Simulation summary

According to r2SCAN+rVV10, the etch step (*O)SiF3 + H2O(g) → *OH + SiF3(OH)(g) (H2O breaking the last Si-O back bond; once the site has reacted with 1 HF) on a-SiO₂ (4.1 F/nm²) (at the silicon atom originally bound to fluorine at 1.56, 1.57 and 1.57 Å and to oxygen at 1.61 Å, with the 1.61 Å bond being cleaved, 1.45 nm² slab model) (remark: one patch of a glass that a learned potential made; one site of one small amorphous model; the surface is metastable, as it has a lower form) has a change in the slab's outward dipole per simulation cell on going from the unreacted surface to the saddle point of -0.10 e Å and an outward surface dipole change per cell from before to after the step, with any gas-phase product removed of 0.40 e Å. At the r2SCAN+rVV10 level, the etch step (*Si)(*SiH)SiF2 + H2O(g) → (*SiH)SiF2(OH) + *SiH (H2O breaking the Si-Si back bond; once the site has reacted with 1 HF) on Si(110), with one H on each top Si atom (1.25 nm² cell) shows a change in the slab's outward dipole per simulation cell on going from the unreacted surface to the saddle point of 0.16 e Å, a Hirshfeld atomic charge q(O) of the reacting atom at the TS of -0.12 e, a Hirshfeld atomic charge q(H) of the reacting atom at the TS of 0.11 e and an outward dipole moment of the cell with the products adsorbed, relative to the unreacted surface of -0.20 e Å. According to r2SCAN+rVV10, the etch step (*Ge)2(*GeH)GeH + NH3(g) → (*Ge)2GeH(NH2) + *GeH2 (NH3 breaking the Ge-Ge dimer bond) on H-terminated Ge(100)-(2×1) (one H per dimer atom) (A_cell = 1.28 nm²) has an outward dipole moment of the cell with the products adsorbed, relative to the unreacted surface of 0.15 e Å. At the r2SCAN+rVV10 level, the etch step (*Si)2SiF2 → the surface without it + SiF2(g) (SiF2 leaving; once the site has reacted with 1 F2) on Si0.5Ge0.5(100)-(2×1), with one F on each dimer atom (at the Si that starts bonded to F at 1.59, F at 1.59, Si at 2.34 and Si at 2.34 Å, whose 2.34 Å bond breaks, 1.22 nm² cell) (remark: one random arrangement of the alloy) shows an outward surface dipole change per cell from before to after the step, with any gas-phase product removed of 0.05 e Å. According to r2SCAN+rVV10, the etch step (*C)3SiH + Br(g) → (*C)3Si• + HBr(g) (Br• taking H) on 4H-SiC(0001):H (1 H per top Si) (A_cell = 0.98 nm²) (remark: on the hexagonally stacked one of this polytype's two terraces) has an outward surface dipole change per cell from before to after the step, with any gas-phase product removed of -0.01 e Å. According to r2SCAN+rVV10, a neutral O atom on C's site in hydrogen-terminated 4H-SiC(0001) surface (A_cell = 0.98 nm²) (remark: includes a rearrangement of the surface) has a change in the cell's outward dipole (with O in the second atomic layer, from the slab with O in the sixth atomic layer) of -0.06 e Å and a change in the cell's outward dipole (with O in the fourth atomic layer, from the slab with O in the sixth atomic layer) of -0.02 e Å. According to r2SCAN+rVV10, the etch step CH3Cl(g) → CH3 (on 1 N) + Cl (on 1 Ga) (CH3Cl breaking its C-Cl bond) on bare GaN(101̄0) slab (A_cell = 0.99 nm²) has an outward dipole moment of the cell with the products adsorbed, relative to the unreacted surface of -0.18 e Å. At the r2SCAN+rVV10 level, the etch step (*N)2(*NH)GeF + H2O(g) → (*N)2GeF(OH)···*NH2 (H2O adding across the Ge-N back bond (to *NH); Ge in place of the reacting Si atom) on β-Si₃N₄(0001) surface with 6.0 NH₂ groups and 6.0 NH groups per nm² (A_cell = 1.50 nm²) shows an outward dipole moment of the cell with the products adsorbed, relative to the unreacted surface of 0.03 e Å.